At the DFT (r2SCAN) level, PrHF10B2 (P21/m) (remark: 4f levels left out) shows a bandgap pressure coefficient α_P of 111 meV/GPa, a calculated V(dE_g/dV) of -4.62 eV, a calculated dE_g^dir/d ln V of -4.62 eV and a bulk modulus of elasticity of 41.6 GPa. According to DFT (r2SCAN), BeGeAsP (I212121) has a bandgap pressure coefficient α_P of -19.9 meV/GPa, a calculated V(dE_g/dV) of 1.67 eV, a calculated dE_g^dir/d ln V of 2.00 eV and a bulk modulus of elasticity of 83.8 GPa. At the r2SCAN+rVV10 level, HfP2S6 (Fdd2) shows a bandgap pressure coefficient α_P of -218 meV/GPa, a calculated V(dE_g/dV) of 2.94 eV, a calculated dE_g^dir/d ln V of 0.24 eV and a bulk modulus of elasticity of 13.5 GPa. At the r2SCAN+rVV10 level, ZrOTe (P4/nmm) shows a bandgap pressure coefficient α_P of -28.8 meV/GPa, a calculated V(dE_g/dV) of 1.11 eV, a calculated dE_g^dir/d ln V of 1.93 eV and a bulk modulus of elasticity of 38.8 GPa. According to r2SCAN+rVV10, Ba2Se3 (I41md) has a bandgap pressure coefficient α_P of -38.4 meV/GPa, a calculated V(dE_g/dV) of 1.32 eV, a calculated dE_g^dir/d ln V of 1.33 eV and a bulk modulus of elasticity of 34.5 GPa. According to DFT (r2SCAN), KCdZn2B2O6F (P-31c) has a bandgap pressure coefficient α_P of 44.0 meV/GPa, a calculated V(dE_g/dV) of -3.59 eV, a calculated dE_g^dir/d ln V of -2.36 eV and a bulk modulus of elasticity of 81.7 GPa. According to DFT (r2SCAN), Ca2N2S (C2/c) has a bandgap pressure coefficient α_P of -13.3 meV/GPa, a calculated V(dE_g/dV) of 0.85 eV, a calculated dE_g^dir/d ln V of 0.61 eV, a logarithmic volume derivative of the magnetic moment of 0.39 and a bulk modulus of elasticity of 63.8 GPa. According to DFT (r2SCAN), ZrInAuS3 (Cmcm) has a bandgap pressure coefficient α_P of -14.7 meV/GPa, a calculated V(dE_g/dV) of 0.82 eV, a calculated dE_g^dir/d ln V of 3.91 eV and a bulk modulus of elasticity of 55.4 GPa.